OH-terminated amorphous SiO2 (4.1 OH nm⁻²), C atom (in C2H6NSb; bonded to 3 H and N; one of 2 alike) of the adsorbed product of the step O-H* + O-Sb(NMe2)2* → (O)2Sb(NMe2)* + HNMe2 (earlier: Sb(NMe2)3 binds at O-H and loses NMe2 as HNMe2), adsorbed at an areal density of 0.69/nm² by r²SCAN ΔSCF on r²SCAN+rVV10 geometries (remark: its lab check passed, but had no case like this; one small patch, and a learned potential made the glass; the surface is metastable, as it has a lower form; the product may have lower forms; less sure, as electrons probably drifted into a level that the hole pulls down) => binding energy Eb of the carbon 1s level with respect to the vacuum level of the surface without adsorbates (calibrated to one measured line) 291.12 eV
P segregant at the Ti-terminated Cu(111)/TiN(111) coincidence interface, substituting on the most compressed Cu site, one solute atom per 0.66 nm², matched at 4:3 surface cells, rotated by 30°, TiN strained by -2.4% and -2.4% by r²SCAN (remark: not checked against measurements; an idealized interface, with no sites tried inside the TiN) => segregation energy relative to a substitutional site in bulk Cu (negative = favorable segregation) -0.07 eV
fluorinated α-Al2O3(0001), with 15.3 bridging F per nm², after adsorbing 5.8 HF per nm², removal of one surface atom as AlF3(g), 1.37 nm² cell by HSE06//r²SCAN+rVV10 (remark: not checked against measurements; a rebuilt layer, which a real surface needn't reach; an upper bound) => lowest removal energy found among the sites, with any ligands supplied by the surface 3.55 eV
the reaction AlH(CH3)2* → AlH(CH3)* + CH3* on Al-terminated θ-CuAl2(001) precovered with 9.6 Cl per nm², 1.46 nm² cell by harmonic transition-state theory on r²SCAN+rVV10//rev-vdW-DF2 (remark: the same calculation in rev-vdW-DF2 missed its lab check on clean surfaces' barriers; the layer has a lower arrangement that the search missed; the barrier may be too high, as the path starts above the reactants' lowest state; the surface itself rearranges; the layer rearranges into a higher form than its reference, and a lower one may exist; may include a further rebuilding of the surface; any barrier to entering the layer is left out) => log10 of the reactive sticking probability at 300 °C, assuming no blocking by the layer -6.9